Simulation summary

The 121Sb Mössbauer resonance in YTaIr2Sb2 in Pmn2_1 was studied in r²SCAN, where its mean isomer shift against InSb equals 2.40 mm/s.

The 121Sb Mössbauer resonance in Sr2Ir4ZnSb3 in P-4m2 was studied in r²SCAN, where its mean isomer shift against InSb equals 2.36 mm/s.

Within r²SCAN, the 121Sb Mössbauer resonance in Ca3Rh2Sb3 in Cmcm is found to have a mean isomer shift against InSb of 1.24 mm/s.

Within r²SCAN, the 121Sb Mössbauer spectrum of Ti2SiSb3 in P-4m2 is found to have a mean isomer shift against InSb of 0.40 mm/s.